{"formula": "amorphous Ga-Zn oxide (Ga:Zn = 1:5)", "case": "O atom (of those within 4 Å) whose 1s level changes most at an O vacancy (charge 0)", "xc": "DFT (r2SCAN)", "remark": "such values missed their lab check; a learned potential made the glass; some sites include a lasting rearrangement of the glass", "28-site mean of the magnitude of C_Q = eQV_zz/h for O-17 [MHz]": 3.42, "minimum magnitude of the ¹⁷O quadrupolar coupling constant C_Q over 28 sites [MHz]": 1.63, "max abs(C_Q) of ¹⁷O over 28 sites [MHz]": 5.43, "1σ scatter of absolute ¹⁷O C_Q values over 28 sites [MHz]": 0.99, "¹⁷O NMR quadrupolar coupling magnitude abs(C_Q), averaged over the 8 sites with 1 O–Ga and 2 O–Zn bonds each [MHz]": 4.24, "¹⁷O NMR quadrupolar coupling magnitude abs(C_Q), averaged over the 6 sites with 1 O–Ga and 3 O–Zn bonds each [MHz]": 3.05}
{"formula": "amorphous In-Ga-Zn-O (In:Ga:Zn = 2:3:1)", "case": "O atom (of those within 4 Å) whose 1s level changes most at an O vacancy holding two H (charge 0)", "xc": "HSE06 on r2SCAN geometries", "remark": "such values missed their lab check; a learned potential made the glass; some sites include a lasting rearrangement of the glass", "8-site mean of the magnitude of C_Q = eQV_zz/h for O-17 [MHz]": 4.19, "minimum magnitude of the ¹⁷O quadrupolar coupling constant C_Q over 8 sites [MHz]": 1.94, "max abs(C_Q) of ¹⁷O over 8 sites [MHz]": 5.93, "1σ scatter of absolute ¹⁷O C_Q values over 8 sites [MHz]": 1.46}